The reaction Si-H + HF → Si-F + H2 of one molecule with one Si-H bond in hydrogenated amorphous silicon carbonitride (a-SiCN:H, 21 at.% H, Si46N32C26H28 cell) (one 1.47 Å bond chosen for a low-energy saddle point, first coordination shell 1 H + 2 N + 1 C around the attacked Si and 1 Si around the leaving H) was studied in r2SCAN+rVV10 (remark: barely checked against measurements; the glass is a bond-switching model; other bonds change too; this glass's gap and easiest reactions may be those of defects; probably about 0.2 eV too low, to judge by coupled cluster on molecules; the highest of 3 saddles; the H passes by way of another atom; a higher saddle may lie on the way), where its ΔE‡ (relative to the separated gas molecule and glass) equals 0.46 eV and its Ea (from the molecule's lowest state next to the bond) equals 0.66 eV.